When the 10 O atoms (those within 4 Å of the defect) at an O vacancy (charge +2; the missing O was bonded to 1 In, 1 Ga and 1 Zn; nearest metals Zn at 1.7 Å, In at 2.3 Å, Ga at 2.3 Å, Ga at 3.3 Å and Zn at 3.5 Å) in low-density a-InGaZnO₄ (ρ = 4.75 g/cm³) is calculated with DFT (r2SCAN) (remark: not checked against measurements; a learned potential made the glass; without the cell's charged background, about 0.2 eV higher per unit of positive charge), the mean initial-state O 1s binding-energy shift (relative to the same atoms without the defect) is 0.28 eV.